Simulation summary

[HISS] Na3GaI4 in #139, Si incorporated on the Ga sublattice (Si_Ga), 1 of 4 replaced (remark: doubtful): theoretical largest E_g near the Fermi energy = 1.592 eV, net spin magnetisation per cell = 1 μB, maximum spin magnetic moment on a single atom = 0.563 μB